Task: estimate the DFT (PBEsol) result for a SnCsSbBr6(11-20) slab (#149) (7.4 Å thick film).
Answer: ionization potential 6.33 eV

Task: estimate the TM result for a potassium hexafluorozirconate(010) slab (#15) (11.4 Å thick film).
Answer: ionization potential 7.06 eV

Task: estimate the DFT (PBEsol) result for the (11-20) surface of HgZn3S3Te (P3m1) (10.0 Å film).
Answer: ionization potential 5.27 eV

Task: estimate the hybrid DFT (HSE06) result for the (001) surface of Tl2CO3 (C2/m) (12.8 Å film).
Answer: ionization potential 6.42 eV

Q: What does MS0 give for a sheet of TeAsCl (P3m1) (1 layer) (remark: doubtful)?
A: The ionization potential is 5.51 eV.

Q: What does mBEEF give for the (110) surface of TiTe4 (P4/mcc) (9.1 Å film)?
A: The ionization potential is 4.97 eV.

Q: What does LDA+U give for a free-standing 2D crystal of NiSn2F6 (#147) (layer count 2)?
A: The ionization potential is 7.04 eV.

Q: What does DFT (PBEsol) give for the (100) surface of ScAlO3 perovskite (Pnma) (10.4 Å film)?
A: The ionization potential is 6.50 eV.

Task: estimate the WC result for a SrH4N2(001) slab (#141) (13.6 Å thick film).
Answer: ionization potential 3.92 eV

Q: What does HSEsol give for a sheet of Th2S2SeH2 (R-3m) (1 layer)?
A: The ionization potential is 7.87 eV.

Task: estimate the HSE06@PBE result for a 2H-gallium phosphide(11-20) slab (7.7 Å thick film).
Answer: ionization potential 5.97 eV
Experimentally, GaP (F-43m) has an ionisation energy of 6.01 eV.

Task: estimate the optB88-vdW result for an AgYSe2(11-20) slab (#164) (4.0 Å thick film).
Answer: ionization potential 5.57 eV